DFT results

Compound, Symmetry, Method, v_L (polycrystal) [km/s], Aggregate shear-wave velocity V_S [km/s], Debye temperature (elastic) [K], measured
Mg₆Te₅Se, "P31m, trigonal", GGA-PBEsol, 3.794, 1.766, 186.3, -
fcc Al, -, SevenNet-0 (machine-learned potential), 6.366, 2.857, 377.2, "longitudinal speed of sound 6.42 km/s (298 K), transverse speed of sound 3.1 km/s (273 K), Debye temperature 390 K (fcc, calorimetric)"